DFT results

1. Ag2Zn5Ga5 (C2/m, #12): DFT (r2SCAN) imaginary part of the interband dielectric function at 3 eV 9.3, imaginary part of the interband dielectric function at 5 eV 2.1
2. BaSr2 (R-3m, #166): DFT (r2SCAN) imaginary part of the interband dielectric function at 3 eV 2.7, imaginary part of the interband dielectric function at 5 eV 1.3
3. YZrRu (P-62m, #189): DFT (r2SCAN) imaginary part of the interband dielectric function at 0.5 eV 81, imaginary part of the interband dielectric function at 0.75 eV 36, imaginary part of the interband dielectric function at 1 eV 31, imaginary part of the interband dielectric function at 1.25 eV 26, imaginary part of the interband dielectric function at 1.5 eV 25, imaginary part of the interband dielectric function at 2 eV 25
4. TiVAl (P63/mmc): DFT (r2SCAN) imaginary part of the interband dielectric function at 3 eV 17, imaginary part of the interband dielectric function at 5 eV 5.8